diamond-cubic Ge, (001) facet, H-terminated 7.1 Å slab; DFT-PBEsol; ionisation energy: 4.93 eV
ordered CrSiTe0.5S2.5, 2D sheet; SevenNet-l3i5 (machine-learned potential) (remark: not the ground state); formation energy: -0.56 eV/atom
MgCdIn4O8 (space group F-43m); revPBE+D3(BJ) (remark: doubtful: it includes the strain energy of another functional's geometry); formation energy: -1.62 eV/atom
In2CdSe3S (space group P1, #1); DFT-r2SCAN; V/N: 28.6 Å³ per atom